With one-shot HSE06 on r2SCAN+rVV10 orbitals and geometries, we obtain for a free-standing (110) slab of tetragonal (P42/nmc) HfO2 with 4 cation layers (indexed on a 3.6 × 3.6 × 5.2 Å cell, with 2 H2O taken up on each face per 26 Å² cell) (remark: not checked against measurements; sensitive to the arrangement of H; the k-mesh can miss a band edge) a χ (bulk CBM, two-surface average) of 0.20 eV.